Calculated properties

Q: What does r2SCAN on HSE06 geometries give for a N antisite on the B site neighboring a B-site vacancy (N_B–V_B) in hexagonal BN (at the measured lattice, charge -2, spin 1/2, about C1 symmetry, nucleus: N with 1 N at 1.29 Å and 1 B at 1.43 Å, 1.29 Å from the atom with the most spin)?
A: The e²Qq/h (¹⁴N) is -5.38 MHz and the local spin population from Voronoi analysis is 0.260 electrons.

Task: estimate the r2SCAN on HSE06 geometries result for a substitutional Pt impurity at the Al site (Pt_Al) in wurtzite AlN (charge 0, spin 3/2, about C3v symmetry, nucleus: N with 3 Al at 1.87 to 1.88 Å and 1 Pt at 2.09 Å, 2.09 Å from the atom with the most spin, mean of 3 alike).
Answer: e²Qq/h (¹⁴N) 2.55 MHz and local spin population from Voronoi analysis 0.300 electrons